## LaGe5 (No. 71)
r2SCAN meta-GGA results
temperature coefficient of resistivity at room temperature: 0.35 % per K
specific electrical resistance at 77 K: 7.7 uOhm cm
electrical resistivity ρ at room temperature of a 8 nm wire oriented along the most favourable of the three axes: 44 uOhm cm
current-weighted MFP at room temperature: 3.5 nm
Drude relaxation time at room temperature: 3.4 fs
electronic contribution to the thermal conductivity at room temperature (Wiedemann–Franz law): 20 W/m-K

## BaBiMgF7 (No. 14), calculated at 300 K
r2SCAN meta-GGA results
ω at 50% κ_ph accumulation (100 nm grains): 32 cm^-1
ω at 90% κ_ph accumulation (100 nm grains): 303 cm^-1

## WTeSe (No. 12)
r²SCAN+rVV10 results
one-dimensional rms displacement of W atoms at 298 K: 0.075 Å
one-dimensional rms displacement of Te atoms at 298 K: 0.084 Å
one-dimensional rms displacement of Se atoms at 298 K: 0.085 Å

## BaGaAlTe4 (No. 125)
r²SCAN+rVV10 results
dν/dP of the highest-wavenumber mode: 7.3 cm-1/GPa
mode Grüneisen parameter of the highest-frequency phonon: 0.57
lowest Grüneisen parameter among modes from 50 cm-1 upward: 0.1
B: 26 GPa

## HfTaO3N (No. 4), calculated at 300 K
r2SCAN meta-GGA results
ω at 50% κ_ph accumulation (100 nm grains): 98 cm^-1
ω at 90% κ_ph accumulation (100 nm grains): 265 cm^-1

## YCrO4 (No. 98)
r²SCAN+U results
percentage change in lattice constant a for a volume change of 1%: 0.41
% change in c per 1% change in cell volume: 0.19

## CsPSeS2 (Immm)
r²SCAN+rVV10 results
rms vibrational amplitude of Se in the a direction at 298 K: 0.167 Å
root-mean-square displacement of selenium atoms along b at 298 K: 0.160 Å
rms displacement of Se along c at 298 K: 0.155 Å
rms vibrational amplitude of S in the a direction at 298 K: 0.149 Å
root-mean-square displacement of sulfur atoms along b at 298 K: 0.203 Å
rms displacement of S along c at 298 K: 0.161 Å

## SrGe3S4 (No. 6)
r2SCAN meta-GGA results
maximum polar-mode LO frequency ω_LO: 361 cm^-1